First-principles data

PBE0-D3(BJ)//ωB97X-D3(BJ) run on the product complex of the gas-phase ligand exchange Pt(CH2CHCH2)2 + Al(CH3)3 → Pt(CH2CHCH2)(CH3) + Al(CH2CHCH2)(CH3)2, singlet (remark: not checked against measurements) finished: enthalpy minus the summed enthalpies of the isolated reactants, all at 298 K = -62.5 kJ mol⁻¹